Computed values

When lead zirconium tin oxide (Pb3ZrSn2O9) (space group Pmm2) is calculated with r²SCAN, the energy of formation is -1.95 eV per atom.
When ordered Ga0.5Al0.5Sb (space group P3m1) (+0.75% uniaxial strain along [11-20]) is calculated with PET-MAD-S 1.6 (machine-learned potential), the volume is 29.3 Å³ per atom.
When lead magnesium hydride (Pb2MgH6) (space group I4/mmm) is calculated with rev-vdW-DF2 (remark: doubtful: it relaxed to a cell whose proportions differ from the given one's by over 8%), the energy of formation is 0.44 eV per atom.
We ran GFN1-xTB (tight binding) on Ga3Al3PAs5 (space group P3m1) and found that its bulk modulus is 59 GPa.